First-principles data

| formula | symmetry | system | method | remark | ⁴⁷Ti anisotropic hyperfine coupling b (A∥ = a + 2b) [MHz] |
|---|---|---|---|---|---|
| beta-Si$_{3}$N$_{4}$ | P6$_{3}$/m | v$_{N}$–Ti$_{Si}$ center, charge 0, spin 1/2, on the N site with 3 Si at a mean 1.73 Å, about Cs symmetry, nucleus: Ti with 4 N at 1.91 to 2.75 Å, part of the defect and with the most spin | hybrid DFT (HSE06) | transition-metal guests' couplings missed their lab check; the orbital term is left out, and may be large | -9.32 |
| rutile TiO2 | P42/mnm | vacancy of O, charge +1, spin 1/2, about Cs symmetry, nucleus: Ti with 6 O at 1.99 to 2.05 Å, with the most spin | DD-PBE0 on HSE06 geometries | hardly checked against measurements for such a metal; the defect's images may have set the spin's place; its structure isn't quite that of the measured centre; the orbital term is left out, and may be large | 10.5 |